## Ag2CdS2Se2Si (space group C2, monoclinic), (101) surface plane
r²SCAN results
E_surf: 0.39 J/m²

## W5Ni2Rh2Ir7 (space group Pm), (001) surface, no spin
r²SCAN results
E_surf: 2.66 J/m²

## FeRuIrGe (space group F-43m), (110) surface
r²SCAN results
E_surf: 1.71 J/m²

## HfZr2 (space group P6/mmm, hexagonal), (21-30) surface plane
r²SCAN results
E_surf: 2.07 J/m²

## Ba4Sb2Te (space group I-42d, tetragonal), (301) surface plane
r2SCAN+rVV10 results
E_surf: 0.67 J/m²

## Mo3N4 (space group P63/m, hexagonal), (12-30) surface plane
r²SCAN results
E_surf: 1.58 J/m²

## K2OPbTe (space group P-1, triclinic), (100) surface plane
r²SCAN results
E_surf: 0.14 J/m²

## Be6Cl4F12Si (space group I-43m, cubic), (100) surface plane
r²SCAN results
E_surf: 0.54 J/m²

## Ga2Hf2Ru5 (space group Cmcm, orthorhombic), (100) surface plane
r²SCAN results
E_surf: 2.16 J/m²

## Al3Ge2K6LiO12 (space group P1, triclinic), (001) surface plane
r²SCAN results
remark: may be polar
E_surf: 0.96 J/m²

## Ag3SbTe4 (space group C2/m, monoclinic), (001) surface plane
r2SCAN+rVV10 results
E_surf: 0.52 J/m²

## Pd5Y3 (space group Cmcm, orthorhombic), (110) surface plane
r²SCAN results
E_surf: 1.30 J/m²

## Pt2Ta (space group Cmcm, orthorhombic), (130) surface plane
r²SCAN results
E_surf: 2.24 J/m²

## CdS3Zn2 (space group Cmc21, orthorhombic), (110) surface plane
r²SCAN results
E_surf: 0.47 J/m²

## Br18Cs6Pb5Tl (space group P-1, triclinic), (210) surface plane
r2SCAN+rVV10 results
remark: perhaps lowered by a distortion
E_surf: 0.22 J/m²

## Ge8Sn (space group P-3, trigonal), (2-1-14) surface plane
r2SCAN+rVV10 results
E_surf: 1.26 J/m²